At the PBEsol level, CsGdSe2 (R-3m) shows an E_form of -1.8 eV atom⁻¹.
At the WC level, La2Ni4InPb (Pmm2) (superlattice with a 1 + 1 repeat) shows a density of states within about 0.4 eV of the Fermi energy of 0.730 states/eV per atom.